Relaxed structures from a DFT study of a W vacancy near the interface of h-BN on monolayer WSe2

They can include metastable forms and reference structures, such as a clean host or a free molecule. Learned potentials proposed many of the starting structures, and made any amorphous part.

A periodic cell (B84N84Se32W15, charge +3, net moment 1 μB), relaxed in r2SCAN+rVV10:
215
Lattice="13.1978 0 0 0 11.4296 0 0 0 16.7688" pbc="T T T"
Se 7.802 0.979 1.548
Se 12.688 3.835 1.547
Se 1.176 6.631 1.544
Se 4.468 6.626 1.542
Se 4.481 0.96 1.648
Se 11.044 0.986 1.55
Se 2.824 3.774 1.592
Se 6.166 3.835 1.551
Se 9.424 3.836 1.572
Se 7.776 6.694 1.572
Se 11.069 6.689 1.568
Se 2.825 9.511 1.643
Se 6.095 9.548 1.585
Se 9.424 9.537 1.567
Se 12.747 9.549 1.587
Se 1.174 0.955 1.657
W 9.425 0.009 3.241
W 6.19 0.052 3.239
W 12.652 0.053 3.24
W 1.095 2.899 3.242
W 4.558 2.898 3.242
W 7.782 2.867 3.241
W 11.072 2.874 3.241
W 2.823 5.71 3.239
W 6.125 5.729 3.239
W 9.425 5.74 3.24
W 12.718 5.725 3.239
W 1.178 8.489 3.237
W 4.474 8.485 3.237
W 7.771 8.598 3.24
W 11.076 8.592 3.24
Se 1.167 0.96 4.831
Se 4.481 0.965 4.834
Se 2.825 9.527 4.816
Se 7.801 0.979 4.934
Se 11.044 0.986 4.932
Se 2.824 3.777 4.889
Se 6.167 3.838 4.93
Se 9.424 3.837 4.908
Se 12.688 3.837 4.934
Se 1.177 6.633 4.933
Se 4.466 6.629 4.934
Se 7.775 6.694 4.907
Se 11.07 6.689 4.911
Se 6.093 9.547 4.892
Se 9.424 9.536 4.913
Se 12.749 9.548 4.89
B 2.681 0.267 8.325
N 4.095 0.539 8.328
B 0.324 1.084 8.322
B 6.924 1.084 8.341
N 1.739 1.356 8.323
B 4.567 1.9 8.329
N 5.981 2.172 8.327
N 12.579 2.172 8.326
B 2.21 2.717 8.327
N 3.624 2.988 8.324
N 10.223 2.988 8.346
B 6.452 3.533 8.342
B 13.05 3.533 8.339
N 1.267 3.805 8.323
N 7.866 3.805 8.339
B 4.095 4.349 8.333
B 10.694 4.349 8.347
N 5.509 4.622 8.342
B 1.738 5.166 8.338
B 8.337 5.166 8.35
N 3.152 5.438 8.321
N 9.751 5.438 8.337
B 3.624 6.799 8.335
N 5.038 7.071 8.348
B 1.267 7.615 8.342
N 2.681 7.887 8.318
N 9.28 7.887 8.338
B 5.51 8.432 8.337
B 12.108 8.431 8.347
N 0.325 8.703 8.331
N 6.924 8.703 8.334
B 3.152 9.248 8.317
B 9.751 9.248 8.345
N 4.566 9.52 8.314
N 11.165 9.52 8.333
B 0.796 10.064 8.32
B 7.395 10.064 8.337
N 2.209 10.337 8.314
N 8.808 10.337 8.348
B 5.038 10.88 8.322
B 11.636 10.88 8.339
N 6.452 11.153 8.32
N 13.05 11.153 8.312
B 9.28 0.267 8.364
N 10.694 0.539 8.36
N 8.338 1.356 8.36
B 11.165 1.9 8.351
B 8.809 2.717 8.354
N 12.107 4.622 8.35
B 5.981 5.983 8.359
B 12.579 5.983 8.365
N 0.795 6.254 8.359
N 7.394 6.254 8.363
B 10.223 6.799 8.351
N 11.637 7.071 8.363
B 7.866 7.614 8.35
N 2.559 0.239 11.625
N 9.158 0.239 11.625
B 3.972 0.511 11.624
B 10.572 0.512 11.624
N 0.202 1.056 11.624
N 6.801 1.056 11.625
B 1.616 1.328 11.624
B 8.215 1.328 11.625
N 4.444 1.872 11.623
N 11.043 1.872 11.624
B 5.858 2.144 11.624
B 12.457 2.144 11.624
N 2.087 2.689 11.623
N 8.686 2.689 11.624
B 3.501 2.961 11.623
B 10.1 2.961 11.624
N 6.33 3.505 11.624
N 12.928 3.505 11.624
B 1.145 3.777 11.624
B 7.744 3.777 11.624
N 3.973 4.321 11.623
N 10.572 4.322 11.624
B 5.387 4.594 11.624
B 11.986 4.594 11.624
N 1.616 5.138 11.624
N 8.215 5.138 11.624
B 3.03 5.41 11.624
B 9.629 5.41 11.624
N 5.858 5.954 11.624
N 12.457 5.954 11.624
B 0.673 6.226 11.624
B 7.272 6.227 11.624
N 3.501 6.771 11.625
N 10.1 6.771 11.623
B 4.915 7.043 11.624
B 11.514 7.043 11.624
N 1.145 7.587 11.624
N 7.744 7.587 11.623
B 2.558 7.859 11.625
B 9.158 7.859 11.623
N 5.387 8.404 11.625
N 11.986 8.404 11.624
B 0.202 8.676 11.624
B 6.801 8.676 11.624
N 3.03 9.22 11.626
N 9.629 9.22 11.624
B 4.444 9.492 11.625
B 11.043 9.492 11.624
N 0.673 10.036 11.624
N 7.272 10.036 11.624
B 2.087 10.309 11.625
B 8.686 10.309 11.624
N 4.915 10.853 11.625
N 11.514 10.853 11.625
B 6.329 11.125 11.625
B 12.928 11.125 11.624
B 2.682 0.261 14.922
B 9.28 0.261 14.884
N 4.095 0.533 14.919
N 10.694 0.533 14.889
B 0.325 1.077 14.928
B 6.924 1.077 14.909
N 1.739 1.35 14.925
N 8.338 1.35 14.888
B 4.567 1.893 14.92
B 11.166 1.893 14.9
N 5.981 2.166 14.925
N 12.579 2.166 14.926
B 2.211 2.71 14.922
B 8.809 2.71 14.895
N 3.625 2.982 14.924
N 10.224 2.982 14.903
B 6.452 3.527 14.908
B 13.051 3.527 14.911
N 1.267 3.799 14.925
N 7.866 3.799 14.909
B 4.096 4.343 14.915
B 10.694 4.343 14.901
N 5.509 4.616 14.906
N 12.108 4.616 14.898
B 1.738 5.16 14.909
B 8.338 5.16 14.898
N 3.153 5.432 14.927
N 9.752 5.432 14.91
B 5.981 5.976 14.889
B 12.58 5.976 14.882
N 0.796 6.247 14.888
N 7.395 6.247 14.884
B 3.625 6.792 14.914
B 10.224 6.792 14.897
N 5.039 7.065 14.9
N 11.638 7.065 14.883
B 1.267 7.608 14.906
B 7.866 7.608 14.897
N 2.682 7.88 14.932
N 9.28 7.881 14.91
B 5.51 8.425 14.91
B 12.109 8.425 14.9
N 0.325 8.697 14.916
N 6.924 8.697 14.913
B 3.153 9.242 14.931
B 9.752 9.242 14.903
N 4.567 9.514 14.933
N 11.166 9.513 14.915
B 0.796 10.058 14.926
B 7.395 10.058 14.91
N 2.21 10.33 14.932
N 8.809 10.331 14.899
B 5.038 10.874 14.925
B 11.637 10.874 14.909
N 6.453 11.147 14.928
N 13.051 11.146 14.934

A periodic cell (B84N84Se32W15, charge +4), relaxed in r2SCAN+rVV10:
215
Lattice="13.1978 0 0 0 11.4296 0 0 0 16.7688" pbc="T T T"
Se 8.79 1.23 1.545
Se 12.013 1.217 1.53
Se 0.46 4.061 1.533
Se 7.151 4.097 1.545
Se 2.141 6.847 1.526
Se 5.434 6.884 1.535
Se 3.805 4.016 1.597
Se 10.404 4.073 1.577
Se 8.744 6.936 1.574
Se 12.043 6.923 1.567
Se 0.506 9.773 1.583
Se 7.054 9.805 1.595
Se 10.382 9.774 1.566
Se 2.182 1.152 1.718
Se 5.468 1.225 1.683
Se 3.758 9.769 1.68
W 10.407 0.245 3.243
W 0.384 0.274 3.237
W 7.188 0.314 3.25
W 8.756 3.113 3.245
W 12.058 3.092 3.24
W 2.06 3.158 3.238
W 5.562 3.173 3.249
W 0.497 5.952 3.238
W 3.793 5.962 3.24
W 7.09 5.984 3.243
W 10.4 5.979 3.242
W 2.114 8.679 3.234
W 5.438 8.724 3.239
W 8.734 8.842 3.243
W 12.034 8.826 3.24
Se 2.196 1.151 4.745
Se 3.76 9.784 4.775
Se 5.498 1.246 4.851
Se 8.796 1.232 4.949
Se 3.8 4.019 4.887
Se 0.462 4.062 4.944
Se 7.154 4.102 4.947
Se 10.408 4.074 4.907
Se 2.141 6.853 4.949
Se 5.431 6.886 4.945
Se 8.745 6.936 4.91
Se 12.046 6.923 4.913
Se 0.512 9.774 4.891
Se 7.053 9.801 4.893
Se 10.385 9.772 4.918
Se 12.02 1.216 4.95
B 2.422 0.204 8.282
B 9.02 0.204 8.339
N 3.836 0.477 8.269
N 10.434 0.477 8.323
B 0.063 1.021 8.313
B 6.665 1.021 8.317
N 1.478 1.294 8.284
N 8.077 1.293 8.345
B 4.306 1.838 8.292
B 10.905 1.838 8.34
N 5.721 2.111 8.297
N 12.319 2.111 8.332
B 1.95 2.655 8.316
N 3.364 2.926 8.305
N 9.962 2.926 8.347
B 6.193 3.472 8.33
B 12.791 3.472 8.346
N 1.008 3.743 8.34
B 3.835 4.287 8.323
N 5.25 4.559 8.318
N 11.848 4.559 8.341
B 1.478 5.103 8.335
B 8.079 5.103 8.347
N 2.893 5.376 8.321
N 9.492 5.376 8.344
B 5.721 5.92 8.337
B 12.319 5.92 8.349
N 0.536 6.192 8.323
N 7.135 6.192 8.324
B 3.364 6.737 8.336
N 4.778 7.009 8.341
B 1.007 7.553 8.329
B 7.607 7.553 8.336
N 2.422 7.825 8.319
N 9.021 7.825 8.35
B 5.25 8.369 8.326
N 0.064 8.641 8.326
N 6.664 8.64 8.318
B 2.893 9.186 8.307
N 4.308 9.457 8.297
B 0.536 10.002 8.314
B 7.135 10.001 8.319
N 1.95 10.274 8.289
N 8.549 10.274 8.325
B 4.779 10.819 8.288
B 11.377 10.817 8.335
N 6.193 11.09 8.295
N 12.791 11.09 8.307
B 8.549 2.654 8.357
N 7.607 3.743 8.352
B 10.434 4.287 8.351
B 9.963 6.737 8.361
N 11.377 7.008 8.364
B 11.848 8.368 8.357
B 9.492 9.185 8.352
N 10.906 9.457 8.357
N 2.28 0.174 11.631
N 8.878 0.174 11.626
B 3.693 0.446 11.63
B 10.292 0.446 11.626
N 6.522 0.991 11.622
N 13.121 0.99 11.628
B 1.337 1.262 11.63
B 7.936 1.263 11.623
N 4.165 1.807 11.629
N 10.764 1.807 11.625
B 5.579 2.08 11.624
B 12.178 2.079 11.627
N 1.808 2.623 11.63
N 8.407 2.623 11.623
B 3.222 2.896 11.629
B 9.821 2.896 11.624
N 6.05 3.44 11.621
N 12.649 3.44 11.627
B 0.865 3.712 11.628
B 7.464 3.712 11.622
N 3.693 4.256 11.626
N 10.293 4.256 11.625
B 5.107 4.528 11.624
B 11.706 4.528 11.627
N 1.337 5.073 11.628
N 7.936 5.073 11.624
B 2.751 5.345 11.627
B 9.35 5.345 11.625
N 5.579 5.889 11.624
N 12.178 5.889 11.628
B 0.394 6.161 11.627
B 6.993 6.161 11.625
N 3.222 6.705 11.626
N 9.821 6.705 11.627
B 4.636 6.978 11.626
B 11.235 6.978 11.628
N 0.865 7.522 11.627
N 7.464 7.522 11.627
B 2.279 7.793 11.626
B 8.878 7.794 11.627
N 5.107 8.338 11.629
N 11.707 8.338 11.628
B 6.521 8.61 11.628
B 13.12 8.61 11.628
N 2.751 9.155 11.626
N 9.35 9.155 11.628
B 4.165 9.426 11.628
B 10.764 9.426 11.628
N 0.394 9.971 11.628
N 6.993 9.971 11.628
B 1.808 10.243 11.628
B 8.407 10.243 11.627
N 4.636 10.787 11.629
N 11.235 10.787 11.627
B 6.05 11.059 11.627
B 12.649 11.059 11.627
B 9.012 0.197 14.916
N 10.427 0.469 14.931
B 0.055 1.014 14.945
B 6.656 1.014 14.93
N 8.069 1.286 14.908
B 10.898 1.831 14.914
N 5.713 2.103 14.938
N 12.312 2.103 14.925
B 1.944 2.648 14.94
B 8.541 2.646 14.895
N 3.356 2.918 14.945
N 9.955 2.918 14.907
B 6.185 3.463 14.913
B 12.784 3.464 14.909
N 1.001 3.735 14.914
N 7.6 3.734 14.897
B 3.828 4.279 14.925
B 10.427 4.279 14.903
N 5.243 4.551 14.927
N 11.842 4.551 14.913
B 1.472 5.096 14.916
B 8.071 5.095 14.905
N 2.886 5.368 14.929
N 9.485 5.368 14.91
B 5.714 5.912 14.913
B 12.312 5.913 14.904
N 0.529 6.184 14.928
N 7.128 6.184 14.928
B 3.357 6.729 14.916
B 9.956 6.729 14.893
N 4.771 7 14.912
N 11.369 7.001 14.889
B 1 7.545 14.922
B 7.6 7.545 14.918
N 2.414 7.817 14.932
N 9.014 7.817 14.903
B 5.244 8.36 14.932
B 11.841 8.361 14.894
N 0.057 8.633 14.925
N 6.657 8.632 14.939
B 9.485 9.177 14.901
N 10.899 9.45 14.895
B 0.529 9.994 14.94
B 7.128 9.993 14.936
N 8.542 10.266 14.93
B 11.369 10.809 14.919
N 12.783 11.083 14.949
B 2.416 0.196 14.976
N 3.829 0.469 14.986
N 1.471 1.286 14.979
B 4.3 1.83 14.954
B 2.885 9.177 14.95
N 4.301 9.449 14.967
N 1.943 10.266 14.967
B 4.772 10.812 14.969
N 6.185 11.082 14.958

A periodic cell (B84N84Se32W15, charge +4), relaxed in r2SCAN+rVV10:
215
Lattice="13.1978 0 0 0 11.4296 0 0 0 16.7688" pbc="T T T"
Se 8.828 1.277 1.542
Se 12.051 1.263 1.527
Se 0.498 4.108 1.53
Se 7.189 4.144 1.542
Se 2.179 6.894 1.523
Se 5.472 6.931 1.532
Se 3.843 4.062 1.594
Se 10.442 4.119 1.575
Se 8.782 6.983 1.571
Se 12.081 6.97 1.564
Se 0.544 9.819 1.58
Se 10.42 9.821 1.563
Se 7.092 9.852 1.592
Se 2.22 1.2 1.715
Se 5.504 1.27 1.684
Se 3.796 9.815 1.676
W 0.422 0.321 3.234
W 10.445 0.292 3.24
W 7.227 0.361 3.247
W 12.097 3.139 3.237
W 2.098 3.206 3.236
W 5.6 3.221 3.246
W 8.793 3.16 3.243
W 0.534 6 3.235
W 3.831 6.009 3.237
W 7.127 6.03 3.239
W 10.438 6.026 3.239
W 2.152 8.727 3.231
W 5.476 8.771 3.236
W 8.772 8.889 3.24
W 12.072 8.873 3.237
Se 2.235 1.198 4.743
Se 5.534 1.293 4.847
Se 3.798 9.831 4.773
Se 8.833 1.279 4.946
Se 12.058 1.263 4.948
Se 0.5 4.11 4.942
Se 3.838 4.067 4.884
Se 7.192 4.15 4.944
Se 10.446 4.12 4.904
Se 2.179 6.901 4.946
Se 5.469 6.933 4.942
Se 8.783 6.982 4.907
Se 12.084 6.971 4.91
Se 0.55 9.82 4.889
Se 7.091 9.848 4.89
Se 10.423 9.82 4.916
B 2.412 0.183 8.281
B 9.01 0.183 8.335
N 3.826 0.456 8.266
N 10.424 0.456 8.32
B 0.053 1 8.313
B 6.654 0.999 8.315
N 1.468 1.273 8.282
N 8.067 1.272 8.341
B 4.295 1.816 8.288
B 10.895 1.817 8.338
N 5.711 2.09 8.295
N 12.309 2.09 8.333
B 1.94 2.634 8.313
N 3.353 2.905 8.299
N 9.952 2.905 8.342
B 6.183 3.45 8.327
B 12.781 3.45 8.345
N 0.997 3.721 8.338
N 7.597 3.721 8.348
B 3.825 4.266 8.318
B 10.424 4.266 8.348
N 5.24 4.538 8.315
N 11.838 4.538 8.339
B 1.468 5.082 8.332
B 8.068 5.082 8.344
N 2.883 5.355 8.318
N 9.482 5.355 8.341
B 5.711 5.899 8.332
B 12.308 5.899 8.346
N 0.526 6.171 8.321
N 7.125 6.171 8.32
B 3.354 6.716 8.334
N 4.767 6.988 8.336
B 0.997 7.532 8.327
B 7.597 7.532 8.334
N 2.411 7.804 8.321
N 9.01 7.804 8.35
B 5.24 8.348 8.322
N 0.054 8.62 8.323
N 6.654 8.619 8.313
B 2.882 9.164 8.308
N 4.298 9.436 8.296
B 0.526 9.98 8.313
B 7.125 9.98 8.316
N 1.94 10.253 8.29
N 8.539 10.252 8.324
B 4.769 10.797 8.287
B 11.367 10.796 8.333
N 6.182 11.069 8.293
N 12.78 11.069 8.307
B 8.539 2.633 8.353
B 9.953 6.715 8.358
N 11.366 6.987 8.36
B 11.838 8.347 8.354
B 9.482 9.164 8.351
N 10.896 9.436 8.354
N 2.268 0.151 11.629
N 8.867 0.151 11.623
B 3.682 0.423 11.628
B 10.28 0.423 11.623
N 6.51 0.967 11.62
N 13.109 0.967 11.625
B 1.325 1.239 11.628
B 7.924 1.239 11.621
N 4.153 1.784 11.627
N 10.752 1.784 11.623
B 5.567 2.056 11.622
B 12.166 2.056 11.624
N 1.796 2.6 11.628
N 8.395 2.6 11.621
B 3.21 2.873 11.627
B 9.809 2.873 11.622
N 6.038 3.417 11.619
N 12.637 3.417 11.624
B 0.854 3.689 11.625
B 7.452 3.689 11.62
N 3.682 4.233 11.623
N 10.281 4.233 11.622
B 5.095 4.505 11.621
B 11.694 4.505 11.623
N 1.325 5.049 11.624
N 7.924 5.05 11.621
B 2.739 5.321 11.624
B 9.338 5.321 11.622
N 5.567 5.866 11.621
N 12.166 5.866 11.624
B 0.382 6.138 11.624
B 6.981 6.138 11.622
N 3.21 6.682 11.623
N 9.809 6.682 11.624
B 4.624 6.954 11.623
B 11.224 6.954 11.625
N 0.854 7.499 11.623
N 7.453 7.499 11.624
B 2.268 7.77 11.623
B 8.866 7.771 11.625
N 5.096 8.315 11.626
N 11.695 8.315 11.625
B 6.51 8.587 11.626
B 13.109 8.587 11.625
N 2.739 9.131 11.623
N 9.338 9.131 11.626
B 4.153 9.403 11.625
B 10.752 9.403 11.625
N 0.382 9.948 11.625
N 6.981 9.948 11.625
B 1.796 10.22 11.626
B 8.395 10.22 11.625
N 4.625 10.764 11.627
N 11.223 10.764 11.624
B 6.038 11.036 11.625
B 12.637 11.036 11.625
B 8.998 0.172 14.915
N 10.413 0.444 14.929
B 0.042 0.989 14.94
B 6.643 0.989 14.929
N 8.056 1.261 14.909
B 10.884 1.806 14.911
N 5.7 2.078 14.937
N 12.299 2.078 14.918
B 1.93 2.624 14.938
B 8.528 2.621 14.895
N 3.343 2.894 14.946
N 9.942 2.893 14.907
B 6.172 3.438 14.912
B 12.77 3.439 14.905
N 0.987 3.71 14.911
N 7.586 3.709 14.897
B 3.814 4.254 14.925
B 10.413 4.254 14.901
N 5.229 4.526 14.925
N 11.828 4.527 14.91
B 1.458 5.071 14.914
B 8.058 5.07 14.903
N 2.872 5.343 14.927
N 9.471 5.343 14.907
B 5.7 5.887 14.912
B 12.298 5.888 14.901
N 0.515 6.159 14.925
N 7.114 6.159 14.926
B 3.343 6.704 14.912
B 9.942 6.704 14.889
N 4.757 6.976 14.912
N 11.355 6.976 14.888
B 0.986 7.52 14.917
B 7.586 7.52 14.915
N 2.4 7.793 14.925
N 9 7.793 14.898
B 5.23 8.335 14.931
B 11.827 8.336 14.892
N 0.043 8.609 14.922
N 6.643 8.608 14.939
B 2.871 9.153 14.945
B 9.471 9.152 14.897
N 10.885 9.425 14.892
B 0.515 9.969 14.935
B 7.114 9.969 14.935
N 8.528 10.241 14.927
B 11.355 10.784 14.915
N 12.77 11.058 14.944
B 2.402 0.171 14.972
N 3.815 0.445 14.983
N 1.457 1.261 14.974
B 4.286 1.805 14.953
N 4.287 9.424 14.964
N 1.929 10.241 14.961
B 4.758 10.787 14.966
N 6.171 11.058 14.956

A periodic cell (B84N84Se32W15, charge +4), relaxed in r2SCAN+rVV10:
215
Lattice="13.1978 0 0 0 11.4296 0 0 0 16.7688" pbc="T T T"
Se 8.766 1.289 1.542
Se 11.99 1.275 1.527
Se 0.436 4.121 1.529
Se 7.127 4.156 1.541
Se 2.117 6.906 1.523
Se 5.41 6.943 1.532
Se 3.781 4.076 1.594
Se 10.381 4.131 1.574
Se 8.72 6.995 1.571
Se 12.02 6.983 1.564
Se 0.484 9.832 1.579
Se 10.358 9.833 1.563
Se 7.03 9.864 1.592
Se 2.163 1.212 1.718
Se 5.441 1.284 1.684
Se 3.735 9.824 1.675
W 0.361 0.333 3.234
W 10.383 0.304 3.24
W 7.165 0.373 3.246
W 2.036 3.22 3.236
W 5.538 3.235 3.246
W 8.732 3.172 3.242
W 12.036 3.151 3.237
W 0.472 6.011 3.235
W 3.769 6.021 3.237
W 7.066 6.042 3.239
W 10.377 6.039 3.238
W 2.091 8.739 3.231
W 5.414 8.783 3.237
W 8.711 8.901 3.24
W 12.011 8.885 3.237
Se 2.176 1.21 4.74
Se 5.47 1.305 4.844
Se 3.736 9.838 4.777
Se 8.771 1.291 4.945
Se 11.997 1.275 4.947
Se 0.438 4.122 4.942
Se 3.776 4.08 4.884
Se 10.384 4.132 4.904
Se 7.13 4.161 4.944
Se 2.116 6.912 4.946
Se 5.408 6.944 4.942
Se 8.721 6.994 4.907
Se 12.022 6.983 4.909
Se 0.489 9.833 4.888
Se 10.361 9.832 4.915
Se 7.029 9.86 4.89
B 2.426 0.185 8.279
B 9.023 0.185 8.336
N 3.839 0.458 8.266
N 10.438 0.458 8.319
B 0.067 1.002 8.31
B 6.668 1.001 8.316
N 1.481 1.275 8.279
N 8.08 1.274 8.343
B 4.309 1.818 8.287
B 10.909 1.819 8.338
N 5.725 2.092 8.294
N 12.323 2.092 8.33
B 1.954 2.636 8.31
N 3.367 2.907 8.298
N 9.966 2.907 8.342
B 6.197 3.453 8.325
B 12.795 3.453 8.342
N 1.011 3.724 8.333
N 7.61 3.724 8.346
B 3.839 4.268 8.317
B 10.438 4.268 8.347
N 5.253 4.54 8.313
N 11.852 4.54 8.338
B 1.482 5.084 8.33
B 8.082 5.084 8.343
N 2.897 5.357 8.317
N 9.495 5.357 8.342
B 5.724 5.901 8.333
B 12.322 5.901 8.346
N 0.539 6.173 8.32
N 7.139 6.173 8.321
B 3.368 6.718 8.335
N 4.781 6.99 8.339
B 1.011 7.534 8.327
B 7.611 7.534 8.335
N 2.425 7.806 8.32
N 9.024 7.806 8.35
B 5.254 8.35 8.326
N 0.068 8.622 8.322
N 6.667 8.621 8.316
B 2.897 9.167 8.307
N 4.311 9.438 8.298
B 0.539 9.983 8.311
B 7.139 9.982 8.319
N 1.954 10.255 8.288
N 8.553 10.255 8.324
B 4.783 10.8 8.288
B 11.38 10.798 8.331
N 6.196 11.071 8.296
N 12.794 11.072 8.304
B 8.553 2.635 8.353
B 9.967 6.718 8.359
N 11.38 6.989 8.362
B 11.852 8.349 8.354
B 9.496 9.166 8.35
N 10.91 9.438 8.351
N 2.284 0.153 11.629
N 8.882 0.153 11.624
B 3.697 0.426 11.628
B 10.296 0.425 11.623
N 6.526 0.97 11.621
N 13.125 0.97 11.625
B 1.341 1.242 11.627
B 7.94 1.242 11.622
N 4.169 1.786 11.627
N 10.768 1.786 11.622
B 5.583 2.059 11.623
B 12.182 2.058 11.624
N 1.812 2.603 11.627
N 8.411 2.603 11.621
B 3.226 2.875 11.626
B 9.825 2.875 11.622
N 6.054 3.419 11.619
N 12.653 3.419 11.624
B 0.869 3.692 11.625
B 7.468 3.692 11.62
N 3.698 4.236 11.623
N 10.297 4.236 11.622
B 5.111 4.507 11.621
B 11.71 4.508 11.623
N 1.341 5.052 11.624
N 7.94 5.052 11.621
B 2.755 5.324 11.623
B 9.354 5.324 11.622
N 5.583 5.868 11.621
N 12.182 5.868 11.624
B 0.398 6.14 11.624
B 6.997 6.141 11.622
N 3.226 6.685 11.622
N 9.825 6.685 11.624
B 4.64 6.957 11.623
B 11.239 6.957 11.624
N 0.869 7.501 11.623
N 7.468 7.501 11.624
B 2.283 7.773 11.622
B 8.882 7.774 11.625
N 5.112 8.318 11.626
N 11.711 8.318 11.625
B 6.525 8.589 11.626
B 13.124 8.59 11.624
N 2.755 9.134 11.623
N 9.354 9.134 11.625
B 4.169 9.406 11.625
B 10.768 9.406 11.625
N 0.398 9.95 11.624
N 6.997 9.95 11.626
B 1.812 10.222 11.625
B 8.411 10.222 11.625
N 4.64 10.767 11.627
N 11.239 10.767 11.624
B 6.054 11.039 11.625
B 12.653 11.039 11.624
B 9.014 0.176 14.913
N 10.429 0.448 14.928
B 0.058 0.993 14.941
B 6.659 0.993 14.926
N 8.072 1.265 14.905
B 10.9 1.81 14.911
N 5.716 2.082 14.938
N 12.315 2.082 14.92
B 1.946 2.628 14.941
B 8.544 2.625 14.894
N 3.359 2.898 14.948
N 9.958 2.897 14.906
B 6.188 3.442 14.914
B 12.786 3.443 14.907
N 1.003 3.714 14.916
N 7.602 3.713 14.899
B 3.831 4.258 14.926
B 10.429 4.258 14.901
N 5.245 4.53 14.927
N 11.844 4.531 14.911
B 1.474 5.075 14.916
B 8.074 5.074 14.903
N 2.888 5.347 14.928
N 9.487 5.347 14.906
B 5.716 5.891 14.911
B 12.314 5.892 14.901
N 0.531 6.163 14.925
N 7.13 6.163 14.926
B 3.359 6.708 14.911
B 9.958 6.708 14.888
N 4.773 6.98 14.908
N 11.372 6.98 14.885
B 1.002 7.524 14.917
B 7.603 7.524 14.914
N 2.417 7.797 14.925
N 9.016 7.797 14.898
B 5.246 8.339 14.928
B 11.843 8.34 14.892
N 0.059 8.613 14.922
N 6.659 8.611 14.936
B 2.887 9.157 14.944
B 9.487 9.156 14.898
N 10.901 9.429 14.895
B 0.531 9.973 14.936
B 7.13 9.973 14.932
N 8.544 10.245 14.926
B 11.371 10.788 14.916
N 12.786 11.062 14.945
B 2.418 0.175 14.973
N 3.831 0.449 14.983
N 1.473 1.265 14.977
B 4.302 1.809 14.954
N 4.303 9.428 14.962
N 1.945 10.245 14.962
B 4.774 10.791 14.965
N 6.188 11.062 14.953
